Computed values

InGaZnO4 quenched into the amorphous state at 270 K ps⁻¹, In atom (bonded to 6 O; to 5 O without the defect; 2.81 Å from the defect) at interstitial H (charge -1; as a hydroxyl; nearest metals In at 2.5 Å, In at 2.5 Å, In at 2.8 Å, Zn at 2.8 Å and In at 3.0 Å) by r2SCAN (remark: such values missed their lab check, which had only other elements; a learned potential made the glass; metals trap two of the electrons, and in HSE06 such forms are almost never as stable as charge +1) → QCC C_Q for In-115 205 MHz, electric field gradient asymmetry parameter 0.40